Calculated properties

PET-OMat-S (machine-learned potential) run on ZrTi2Mo2N5 (C2/m), -3% biaxial strain in the (001) plane finished: strain energy per atom = 37.40 meV per atom, average in-plane normal stress (+ tensile, − compressive) = -20.20 GPa